Formula & Case & Functional & Remark & Result \\
\hline
gas-phase reaction CH3CHNH → CH3CHN + H & - & rev-vdW-DF2//PBE0-D3(BJ) & - & reaction enthalpy at 298 K 375.1 kJ/mol \\
gas-phase reaction Si(CH3)3(N(CH3)2) → SiH(CH3)3 + CH3NCH2 & - & PBE0-D3(BJ) & not checked against measurements & reaction enthalpy at 298 K 156.1 kJ/mol; reaction entropy at 298 K and 1 bar 160 J/(mol K) \\
the gas-phase reaction AlH2(CH3CH(CH3)O) → AlH2(CH3CHO) + CH3 & - & r2SCAN-D4//PBE0-D3(BJ) & not checked against measurements & reaction enthalpy at 298 K 317.0 kJ/mol \\
the gas-phase reaction Si(CH3)3(OCH3) + Si(O)(OSiH3)2 → Si(CH3)3(OSi(OCH3)(OSiH3)2) & second reactant: a molecular model of a silanone, which is an Si=O; surface modeled: silica & r2SCAN-D4//ωB97X-D3(BJ) & not checked against measurements & reaction enthalpy at 298 K -325.3 kJ/mol \\
gas-phase reaction Ge(acac)2 + H2O → Ge(OH)(acac) + Hacac & acac: acetylacetonato & ωB97M(2)//PBE0-D3(BJ) & not checked against measurements & reaction enthalpy at 298 K 5.9 kJ/mol \\
gas-phase reaction GeH3(vinyl) → GeH4 + C2H2 & - & CCSD(T)//PBE0-D3(BJ) & not checked against measurements & reaction enthalpy at 298 K 154.0 kJ/mol \\
insertion CrO2Cl2(g) + SiH2(g) → CrO2(SiH2Cl)Cl(g) & - & PBE0-D3(BJ)//ωB97X-D3(BJ) & the same calculation in ωB97M-V missed its lab check on transition metals' reaction enthalpies; a species has a lower, rearranged form & reaction enthalpy at 298 K -287.7 kJ/mol \\
gas-phase reaction Hf(N(CH3)2)4 + SiH3NHSiH3 → Hf(N(SiH3)2)(N(CH3)2)3 + HN(CH3)2 & second reactant: a molecular model of an imide bridge; surface modeled: silicon nitride & ωB97M-V//ωB97X-D3(BJ) & not checked against measurements & reaction enthalpy at 298 K -32.5 kJ/mol; Gibbs energy of reaction at 100 °C and 1 bar -26.4 kJ/mol; Gibbs energy of reaction at 200 °C and 1 bar -25.5 kJ/mol; Gibbs energy of reaction at 300 °C and 1 bar -24.7 kJ/mol; Gibbs energy of reaction at 400 °C and 1 bar -24.0 kJ/mol \\
gas-phase ligand exchange IrCp(CO)2 + Al(CH3)3 → Ir(CH3)(CO)2 + Al(CH3)2Cp & - & r2SCAN-D4//ωB97X-D3(BJ) & not checked against measurements & reaction enthalpy at 298 K 153.5 kJ/mol \\
homogeneous gas-phase silylation step MoO2F2 + SiH4 → MoO2(SiH3)F + HF & - & ωB97M-V//ωB97X-D3(BJ) & not checked against measurements; a species has a lower, rearranged form & reaction enthalpy at 298 K 110.4 kJ/mol; Gibbs energy of reaction at 100 °C and 1 bar 104.2 kJ/mol; Gibbs energy of reaction at 200 °C and 1 bar 102.4 kJ/mol; Gibbs energy of reaction at 300 °C and 1 bar 100.5 kJ/mol; Gibbs energy of reaction at 400 °C and 1 bar 98.4 kJ/mol \\
gas-phase reaction PH2(tBu) → PH3 + Me2C=CH2 & - & r2SCAN-D4//PBE0-D3(BJ) & not checked against measurements & reaction enthalpy at 298 K 82.9 kJ/mol \\
gas-phase reaction In(NMe2) → InH + MeN=CH2 & - & PBE0-D3(BJ) & not checked against measurements & reaction enthalpy at 298 K 154.7 kJ/mol; reaction entropy at 298 K and 1 bar 143 J/(mol K) \\
gas-phase reaction MoOF4 + Si(CH3)(OSiH3)3 → MoO(CH3)F3 + SiF(OSiH3)3 & second reactant: a molecular model of a methyl; surface modeled: a low-k organosilicate & CCSD(T)//ωB97X-D3(BJ) & not checked against measurements & reaction enthalpy at 298 K -39.8 kJ/mol \\
gas-phase reaction ZrCl3(OMe) → ZrHCl3 + HCHO & - & ωB97M-V//PBE0-D3(BJ) & not checked against measurements & reaction enthalpy at 298 K 289.1 kJ/mol; Gibbs energy of reaction at 298 K and 1 bar 244 kJ/mol; Gibbs energy of reaction at 500 K and 1 bar 210 kJ/mol; Gibbs energy of reaction at 700 K and 1 bar 177 kJ/mol \\
gas-phase reaction WCl5 + Si(OH)(NH2)3 → W(OSi(NH2)3)Cl4 + HCl & second reactant: a molecular model of a silanol on nitride; surface modeled: silicon nitride & ωB97M-V//ωB97X-D3(BJ) & not checked against measurements; strong spin-orbit coupling is left out & reaction enthalpy at 298 K -71.6 kJ/mol; Gibbs energy of reaction at 100 °C and 1 bar -64.6 kJ/mol; Gibbs energy of reaction at 200 °C and 1 bar -61.8 kJ/mol; Gibbs energy of reaction at 300 °C and 1 bar -59.0 kJ/mol; Gibbs energy of reaction at 400 °C and 1 bar -56.0 kJ/mol \\
the gas-phase reaction CH3CCC(CH3)O → CH3CCCO + CH3 & - & ωB97M(2)//PBE0-D3(BJ) & - & reaction enthalpy at 298 K 366.1 kJ/mol \\
gas-phase reaction Ru(C2H5)Cp(CO) + cyclo[NHSiH2NHSiH2] → RuH(cyclo[NSiH2NHSiH2])(C2H5)Cp(CO) & second reactant: a molecular model of a silazane ring of two Si; surface modeled: silicon nitride & ωB97M-V//ωB97X-D3(BJ) & not checked against measurements; a structure keeps a stray imaginary mode; a species has a lower, rearranged form & reaction enthalpy at 298 K 51.0 kJ/mol; Gibbs energy of reaction at 100 °C and 1 bar 119.6 kJ/mol; Gibbs energy of reaction at 200 °C and 1 bar 138.7 kJ/mol; Gibbs energy of reaction at 300 °C and 1 bar 157.9 kJ/mol; Gibbs energy of reaction at 400 °C and 1 bar 176.9 kJ/mol \\
the gas-phase reaction (CH3)2NNH2 → N(CH3)2 + NH2 & - & optB88-vdW//PBE0-D3(BJ) & not checked against measurements & reaction enthalpy at 298 K 250.6 kJ/mol \\
gas-phase reaction SnCl4 + HCOOH → Sn(HCOO)Cl3 + HCl & - & PW6B95-D3(BJ)//ωB97X-D3(BJ) & - & reaction enthalpy at 298 K 33.7 kJ/mol \\
PtCl2(CO)2 + HCl → PtHCl3(CO)2 (gas phase, oxidative addition) & - & PW6B95-D3(BJ)//ωB97X-D3(BJ) & the same calculation in ωB97M-V missed its lab check on transition metals' reaction enthalpies & reaction enthalpy at 298 K 123.5 kJ/mol \\
gas-phase reaction NCCHO → HCO + CN & - & RPBE//PBE0-D3(BJ) & not checked against measurements & reaction enthalpy at 298 K 406.3 kJ/mol \\
gas-phase oxidative addition RhCp + NH3 → RhH(NH2)Cp & - & PW6B95-D3(BJ)//ωB97X-D3(BJ) & the same calculation in ωB97M-V missed its lab check on transition metals' reaction enthalpies & reaction enthalpy at 298 K -108.0 kJ/mol \\
gas-phase reaction SbBr3 + HF → SbFBr2 + HBr & - & r2SCAN-D4//PBE0-D3(BJ) & not checked against measurements & reaction enthalpy at 298 K 21.9 kJ/mol \\
gas-phase reaction Al(CH3)2Cp → Al(CH3)2 + Cp & - & RPBE//PBE0-D3(BJ) & not checked against measurements & reaction enthalpy at 298 K 272.4 kJ/mol \\
gas-phase reaction Y(OiPr)3 + NH3 → Y(NH2)(OiPr)2 + iPrOH & - & PBE0-D3(BJ) & not checked against measurements & reaction enthalpy at 298 K 78.7 kJ/mol; reaction entropy at 298 K and 1 bar 20 J/(mol K) \\
gas-phase reaction MoH2Cp2 → MoH2Cp + Cp & - & ωB97M-V//PBE0-D3(BJ) & not checked against measurements; unsure, as CCSD(T) disagrees; a ground state's spin is unsure & reaction enthalpy at 298 K 484.7 kJ/mol \\
gas-phase reaction NiCp2 + H2O → NiCp(OH) + CpH & - & ωB97M(2)//PBE0-D3(BJ) & not checked against measurements & reaction enthalpy at 298 K 124.8 kJ/mol \\
gas-phase reaction Ge(OEt)4 + H2O → Ge(OH)(OEt)3 + EtOH & - & ωB97M-V//PBE0-D3(BJ) & not checked against measurements & reaction enthalpy at 298 K 6.2 kJ/mol; Gibbs energy of reaction at 298 K and 1 bar -8 kJ/mol; Gibbs energy of reaction at 500 K and 1 bar -18 kJ/mol; Gibbs energy of reaction at 700 K and 1 bar -29 kJ/mol \\
gas-phase reaction AlH2Cl → AlHCl + H & - & r2SCAN-D4//PBE0-D3(BJ) & not checked against measurements & reaction enthalpy at 298 K 333.8 kJ/mol \\
gas-phase reaction Si(CH3)3(OCH(CH2N(CH3)2)(CH3)) → CH3CHCHN(CH3)CH3 + Si(CH3)3(OH) & - & r2SCAN+rVV10//PBE0-D3(BJ) & not checked against measurements & reaction enthalpy at 298 K 36.3 kJ/mol \\
gas-phase reaction SiH2(NHtBu)2 → Si(NHtBu)2 + H2 & - & r2SCAN-D4//PBE0-D3(BJ) & - & reaction enthalpy at 298 K 132.8 kJ/mol \\
gas-phase reaction SiH3(NSi2H6) + H2O → SiH3(OH) + disilazane & NSi2H6: disilylamido & ωB97M(2)//PBE0-D3(BJ) & not checked against measurements & reaction enthalpy at 298 K -23.1 kJ/mol \\